First-principles data

When the gas-phase electron-impact dissociative ionization ScFCl2 + e⁻ → F⁺ + ScCl2 + 2e⁻ is calculated with ωB97M-V//ωB97X-D3(BJ) (remark: not checked against measurements), the thermochemical threshold at 0 K is 24.11 eV.

When the ReH⁻ + O dissociation channel of electron attachment to an isolated Re(O)H molecule is calculated with ωB97M-V//ωB97X-D3(BJ) (remark: not checked against measurements; includes a large, rough spin-orbit shift; a ground state's spin is unsure), the thermochemical threshold at 0 K is 5.45 eV.

We ran r²SCAN-D4//ωB97X-D3(BJ) on the gas-phase electron-impact dissociative ionization CF3CH2 + e⁻ → H⁺ + CF3CH + 2e⁻ (parent molecule: 2,2,2-trifluoroethyl radical) (remark: not checked against measurements) and found that its thermochemical threshold at 0 K is 18.27 eV.

When the gas-phase electron-impact dissociative ionization Al(SiCl3)Cl2 + e⁻ → Cl⁺ + Al(SiCl3)Cl + 2e⁻ is calculated with ωB97M-V//ωB97X-D3(BJ) (remark: not checked against measurements), the thermochemical threshold at 0 K is 17.95 eV.

When the gas-phase dissociative ionization e⁻ + SiCl3(dmp) → SiCl2(dmp)⁺ + Cl + 2 e⁻ (dmp: 3-dimethylaminopropyl) is calculated with B2GP-PLYP-D3(BJ)//ωB97X-D3(BJ) (remark: not checked against measurements), the thermochemical threshold at 0 K is 8.94 eV.

When the gas-phase dissociative ionization e⁻ + P(OMe)3 → P(OMe)2 + OCH3⁺ (rearranged) + 2 e⁻ is calculated with B2GP-PLYP-D3(BJ)//ωB97X-D3(BJ) (remark: not checked against measurements), the thermochemical threshold at 0 K is 11.07 eV.

We ran B2GP-PLYP-D3(BJ)//ωB97X-D3(BJ) on the gas-phase dissociative electron attachment e⁻ + HfCp(OMe) → Hf(OMe) + Cp⁻ (remark: not checked against measurements) and found that its thermochemical threshold at 0 K is 2.56 eV.

When gas-phase negative ion formation via e⁻ + NHCl → NCl + H⁻ is calculated with ωB97M-V//ωB97X-D3(BJ) (remark: not checked against measurements), the thermochemical threshold at 0 K is 2.55 eV.

We ran B2GP-PLYP-D3(BJ)//ωB97X-D3(BJ) on the gas-phase electron-impact dissociative ionization SnOBr2 + e⁻ → O⁺ + SnBr2 + 2e⁻ (remark: not checked against measurements) and found that its thermochemical threshold at 0 K is 16.02 eV.

When the gas-phase electron-impact dissociative ionization SiOCl(OH) + e⁻ → Cl⁺ + SiO(OH) + 2e⁻ is calculated with CCSD(T)//ωB97X-D3(BJ) (remark: not checked against measurements), the thermochemical threshold at 0 K is 17.39 eV.

When the gas-phase dissociative ionization e⁻ + SbH2(NMe2) → SbH2 + NMe2⁺ + 2 e⁻ is calculated with CCSD(T)//ωB97X-D3(BJ) (remark: not checked against measurements; a ground state's spin is unsure; the ion is taken intact, though it has a lower isomer), the thermochemical threshold at 0 K is 11.02 eV.

We ran CCSD(T)//ωB97X-D3(BJ) on the gas-phase ion-pair formation e⁻ + BBr3(NCMe) → BBr2(NCMe)⁺ + Br⁻ + e⁻ (NCMe: acetonitrile) (remark: not checked against measurements) and found that its thermochemical threshold at 0 K is 6.06 eV.

When the gas-phase dissociative electron attachment e⁻ + Cu(NH2)(acac) → Cu(acac) + NH2⁻ (acac: acetylacetonato) is calculated with B2GP-PLYP-D3(BJ)//ωB97X-D3(BJ) (remark: not checked against measurements; the double hybrid and the other functionals disagree), the thermochemical threshold at 0 K is 1.02 eV.

When the gas-phase ion-pair formation e⁻ + APTES → CH3CH2OSi(CH2CH2CH2)(OCH2CH3)2⁺ (rearranged) + NH2⁻ + e⁻ (parent molecule: (3-aminopropyl)triethoxysilane) is calculated with r²SCAN-D4//ωB97X-D3(BJ) (remark: not checked against measurements), the thermochemical threshold at 0 K is 8.47 eV.

We ran B2GP-PLYP-D3(BJ)//ωB97X-D3(BJ) on the gas-phase ion-pair formation e⁻ + HfCl3(OH) → HfCl3⁺ + OH⁻ + e⁻ (remark: not checked against measurements) and found that its thermochemical threshold at 0 K is 11.83 eV.

When the gas-phase dissociative ionization e⁻ + GaCl2(Me-amd) → GaCl(Me-amd)⁺ + Cl + 2 e⁻ (Me-amd: N,N'-dimethylacetamidinato) is calculated with B2GP-PLYP-D3(BJ)//ωB97X-D3(BJ) (remark: not checked against measurements), the thermochemical threshold at 0 K is 10.51 eV.